First-principles data

| crystal | system | functional | remark | ε(0/-1) − E$_{VBM}$ at ΔV/V = -1.5% (hydrostatic) [eV] | ε(0/-1) − E$_{VBM}$ at ΔV/V = +1.5% (hydrostatic) [eV] | defect level E(0/-1) − E$_v$, (001) biaxial strain of -2% [eV] | defect level E(0/-1) − E$_v$, (001) biaxial strain of +2% [eV] | CTL (0/-1) from the valence band edge at -1% strain, [100] uniaxial loading, most favourable orientation [eV] | CTL (0/-1) from the valence band edge at +1% strain, [100] uniaxial loading, most favourable orientation [eV] |
|---|---|---|---|---|---|---|---|---|---|
| 4H-SiC | boron–beryllium defect pair (B$_{Si}$–Be$_{Si}$), in its lowest form at each charge | HSE06 | not checked against measurements | 0.301 | 0.299 | 0.304 | 0.180 | 0.252 | 0.271 |